| crystal | space group | system | functional | remark | result |
|---|---|---|---|---|---|
| Ag2CuAl4 | Imm2 | neutral Ag vacancy (next to 2 Ag, 9 Al and 1 Cu), 35-atom cell | HISS | - | electronic density of states near the Fermi level (within about 0.4 eV) 0.282 states/eV per atom |
| tetragonal Ni4CuAl5 | P4/mmm | (110) surface plane, t_film = 8.2 Å | DFT-r2SCAN | doubtful | electronic density of states near the Fermi level (within about 0.2 eV) 0.427 states/eV per atom |
| trigonal Ga3BN3P | P3m1 | neutral Ga vacancy (site 1 of 3), supercell size: 32 atoms | AM05 | doubtful: the moment doesn't fit the electron count, so bands are partly filled on this k-mesh | net spin magnetization integrated over the cell 2 μB; maximum spin magnetic moment on a single atom 0.602 μB |
| orthorhombic WMoTe4 | Cmm2 | freestanding sheet, thickness 1 layer | DFT-r2SCAN | - | ionization potential (IP) 4.94 eV |
| hexagonal Sc3CoIn3Ge2 | P-62m | (10-10) surface plane, t_film = 12.1 Å | DFT (LDA) | - | work function Φ 3.87 eV |
| NbCoPb | F-43m | - | DFT (LDA) | - | atomic volume 17.5 Å3/atom |
| Pt5Se2S2 | Pc | - | DFT-r2SCAN | - | D_calc 12.39 g/cc; mean NN distance 2.376 Å; a-axis lattice constant 6.517 Å; lattice constant b 4.571 Å; cell parameter along the c axis 11.00 Å; conventional unit-cell parameter β 101.6 deg |
| Ti2AgAl3 | P3m1 | - | DFT-r2SCAN | - | a-axis lattice constant 2.926 Å; cell parameter along the c axis 13.50 Å |